Computed values

rhombohedral MgScGaO$_{4}$ (space group R3m, No. 160), -1.5% biaxial strain in the (0001) plane | r²SCAN | elastic strain energy 5.582 meV/atom | mean in-plane stress σ$_{∥}$ (positive = tensile) -5.028 GPa
W$_{2}$MoS$_{5}$Se, 2D sheet, -1% uniaxial strain along a shortest lattice vector | Stillinger-Weber (force field) | elastic strain energy 1.024 meV/atom | uniaxial stress (tension positive) -1.148 N/m
orthorhombic CdZnSn$_{4}$O$_{10}$ (space group Amm2, No. 38), +1% biaxial strain in the (010) plane | GGA-PBEsol | elastic strain energy 1.713 meV/atom | mean in-plane stress σ$_{∥}$ (positive = tensile) 2.302 GPa
BaPbSr2Hf4O12 (space group I4/mmm), +0.5% biaxial strain in the (001) plane | PET-OMat-S (machine-learned potential) | elastic strain energy 0.803 meV/atom | mean in-plane stress σ$_{∥}$ (positive = tensile) 1.771 GPa
hexagonal LiRuN (space group P6$_{3}$mc, No. 186), +1.6% biaxial strain in the (0001) plane | GGA-PBEsol | elastic strain energy 8.596 meV/atom | mean in-plane stress σ$_{∥}$ (positive = tensile) 6.929 GPa
rhombohedral Al$_{2}$NP (space group R3m, No. 160), +0.75% biaxial strain in the (0001) plane | optB86b-vdW | elastic strain energy 1.219 meV/atom | mean in-plane stress σ$_{∥}$ (positive = tensile) 1.746 GPa
rocksalt PbTe (space group Fm-3m, No. 225), -1.2% uniaxial strain along [001] | CHGNet 0.3.0 (machine-learned potential) | elastic strain energy 0.187 meV/atom | uniaxial stress (tension positive) -0.134 GPa
trigonal ordered Sn$_{0.375}$Si$_{0.125}$Ge$_{0.5}$ (space group P3m1, No. 156), -1.2% biaxial strain in the (11-20) plane | PET-OMAD-S+D3(BJ) (machine-learned potential) | elastic strain energy 2.426 meV/atom | mean in-plane stress σ$_{∥}$ (positive = tensile) -1.265 GPa
orthorhombic ordered Mg$_{0.25}$Zn$_{0.75}$O (space group Pmm2, No. 25), -1% biaxial strain in the (001) plane | GGA-PBEsol | elastic strain energy 0.788 meV/atom | mean in-plane stress σ$_{∥}$ (positive = tensile) -1.008 GPa
PtNi3Ge4 (space group Pm), +1.5% biaxial strain in the (100) plane | MACE-MPA-0 (machine-learned potential) | elastic strain energy 1.977 meV/atom | mean in-plane stress σ$_{∥}$ (positive = tensile) 1.428 GPa
cubic SnZn$_{3}$Hf$_{4}$O$_{12}$ (space group Im-3, No. 204), +2.4% uniaxial strain along [110] | GGA-PBEsol | elastic strain energy 4.140 meV/atom | uniaxial stress (tension positive) 4.918 GPa
cubic Mo$_{6}$PtAl (space group Pm-3, No. 200), +2% uniaxial strain along [001] | EAM (force field) | elastic strain energy 6.510 meV/atom | uniaxial stress (tension positive) 6.407 GPa
tetragonal Ba$_{2}$ZrTiO$_{6}$ (space group P4/mmm, No. 123), -1.6% biaxial strain in the (110) plane | rigid-ion Morse (force field) | elastic strain energy 6.960 meV/atom | mean in-plane stress σ$_{∥}$ (positive = tensile) -5.245 GPa
orthorhombic Y$_{2}$Se$_{2}$HI (space group Pmm2, No. 25), +1.5% biaxial strain in the (010) plane | PET-MAD-S 1.6 (machine-learned potential) | elastic strain energy 2.946 meV/atom | mean in-plane stress σ$_{∥}$ (positive = tensile) 1.219 GPa
Rb4GaVF12 (space group P-3m1), +3% uniaxial strain along [0001] | GGA-PBEsol | elastic strain energy 0.506 meV/atom | uniaxial stress (tension positive) 0.329 GPa
trigonal ordered Sn$_{0.25}$Si$_{0.75}$ (space group P3m1, No. 156), +1.5% shear strain between [11-20] and [0001] | PET-OMAD-S (machine-learned potential) | elastic strain energy 0.505 meV/atom | shear stress τ 0.454 GPa
cubic ordered Mo$_{0.25}$W$_{0.75}$ (space group Fm-3m, No. 225), +1% biaxial strain in the (001) plane | optB88-vdW | elastic strain energy 5.337 meV/atom | mean in-plane stress σ$_{∥}$ (positive = tensile) 5.261 GPa
trigonal NbMo$_{3}$C$_{2}$N$_{2}$ (space group P3m1, No. 156), -0.8% uniaxial strain along [11-20] | MACE-MPA-0 (machine-learned potential) | elastic strain energy 0.898 meV/atom | uniaxial stress (tension positive) -3.440 GPa
TiVO4 (space group P-421m), -3% uniaxial strain along [001] | PET-OMat-S (machine-learned potential) | elastic strain energy 8.556 meV/atom | uniaxial stress (tension positive) -8.973 GPa
anatase-type ZrO2 (space group I41/amd), -1.5% uniaxial strain along [001] | WC | elastic strain energy 1.298 meV/atom | uniaxial stress (tension positive) -1.915 GPa
tetragonal B$_{2}$S$_{2}$Te (space group I4$_{1}$md, No. 109), -3.6% uniaxial strain along [110] | GGA-PBE | elastic strain energy 9.213 meV/atom | uniaxial stress (tension positive) -4.870 GPa
rhombohedral Rb$_{2}$SBr$_{3}$I$_{3}$ (space group R3m, No. 160), +3% shear strain between [0001] and [1-100] | PET-OMat-S+D3(BJ) (machine-learned potential) | elastic strain energy 0.608 meV/atom | shear stress τ 0.190 GPa
fcc Ti, -0.8% uniaxial strain along [110] | GFN1-xTB (tight binding) | elastic strain energy 0.565 meV/atom | uniaxial stress (tension positive) -1.440 GPa
tetragonal Fe$_{2}$Co$_{3}$Pt$_{3}$ (space group P-4m2, No. 115), +3% shear strain between [001] and [100] | EAM (force field) | elastic strain energy 3.082 meV/atom | shear stress τ 2.670 GPa
orthorhombic AsBrSn$_2$ (space group Amm2), +3% axial strain in the [100] direction | LDA | elastic strain energy 3.042 meV/atom | uniaxial stress (tension positive) 1.367 GPa
trigonal Te, -1% biaxial strain in the (0001) plane | GGA-PBEsol | elastic strain energy 1.183 meV/atom | mean in-plane stress σ$_{∥}$ (positive = tensile) -0.457 GPa
trigonal ordered In$_{0.5}$Sc$_{0.5}$N (space group P3m1, No. 156), -1% biaxial strain in the (0001) plane | PET-MAD-S 1.6 (machine-learned potential) | elastic strain energy 1.761 meV/atom | mean in-plane stress σ$_{∥}$ (positive = tensile) -1.935 GPa
SnGeBi4Te8, sheet, +1% uniaxial strain in its plane, at right angles to a shortest lattice vector | LDA | elastic strain energy 0.575 meV/atom | uniaxial stress (tension positive) 0.812 N/m
orthorhombic Sn$_{2}$ZrTiO$_{6}$ (space group Pmm2, No. 25), -1.5% uniaxial strain along [010] | MACE-MPA-0 (machine-learned potential) | elastic strain energy 0.993 meV/atom | uniaxial stress (tension positive) -1.417 GPa
anatase-type SnO2 (space group I41/amd), +1% uniaxial strain along [001] | rigid-ion Morse (force field) | elastic strain energy 0.632 meV/atom | uniaxial stress (tension positive) 1.527 GPa
tetragonal Sr$_{5}$Si$_{3}$ (space group I4/mcm, No. 140), +1.5% biaxial strain in the (001) plane | PET-OMat-S (machine-learned potential) | elastic strain energy 2.414 meV/atom | mean in-plane stress σ$_{∥}$ (positive = tensile) 0.846 GPa
w-AlN, -0.8% biaxial strain in the (10-10) plane | PET-MAD-S 1.6+D3(BJ) (machine-learned potential) | elastic strain energy 1.674 meV/atom | mean in-plane stress σ$_{∥}$ (positive = tensile) -3.311 GPa